Calculated properties

Within r²SCAN+rVV10, the band of the umbrella of CH3 bonded to Si (2 modes per cell) at the reacting site after the step O-H* + SiMe3(OEt) → O-SiMe2(OEt)* + CH4 on alpha-cristobalite SiO2 (101) surface carrying 4.9 × 10¹⁴ single silanols/cm² (supercell cross-section 1.6 nm²) (remark: not checked against measurements; the product may have lower forms) is found to have a per-cell infrared absorption intensity for light polarized normal to the surface of 41 km/mol.